First-principles data

When NaVWO6 (P1) is calculated with r²SCAN, the electron self-trapping energy is 0.30 eV and the depth of the self-trapped electron's level is 1.05 eV. When cubic LiTiRhSn (F-43m) is calculated with an independent-particle absorption spectrum (r2SCAN, shifted to HSE06's gap) (remark: by direct transitions alone, 0.46 eV above the indirect gap), the photon energy at which absorption reaches 1 per μm is 2.08 eV. We ran r2SCAN+rVV10 on rhombohedral NaInS₂ (R-3m) and found that its calculated Kane energy of the transition across the least direct gap is 0.00 eV and its calculated height of the onset of absorption above the band gap is 0.70 eV. When Na2TlSb (Fm-3m) is calculated with r2SCAN+rVV10, the net magnetic moment is 0.00 μB per atom. We ran r2SCAN+rVV10 on cubic Rb₂ScInF₆ (Fm-3m) and found that its density is 3.91 g/cm³ and its cohesive energy is 4.67 eV/atom. We ran r²SCAN on Mg2Ti4C3O3 (P-3m1) and found that its density is 4.53 g/cm³, its energy above competing phases is 27 meV/atom, its cohesive energy is 6.43 eV/atom and its states at Fermi level is 0.18 per eV per atom. We ran r²SCAN on orthorhombic Ca₂GaGe (Amm2) and found that its formation energy is -0.70 eV per atom. When hexagonal BaMgGe₄ (P6/mmm) is calculated with r²SCAN, the net magnetic moment is 0.00 μB per atom.